Relaxed structures from a DFT study of the gas-phase ligand exchange HfCl4 + GeH4 → HfHCl3 + GeH3Cl

They can include metastable forms and fragments. Learned potentials proposed many of the starting structures.

The products' complex (4 Cl, 1 Ge, 4 H and 1 Hf atoms, singlet), relaxed in ωB97X-D3(BJ):
10
pbc="F F F"
Hf 0.665 0.183 1.576
Cl -0.341 -1.154 3.218
Cl -0.712 -1.5 -0.092
Cl 1.478 1.983 2.801
Cl 2.568 -0.57 0.437
Ge -0.797 -0.2 -1.873
H -0.411 1.249 0.525
H 0.573 0.457 -1.969
H -1.064 -1.203 -2.997
H -1.957 0.755 -1.627
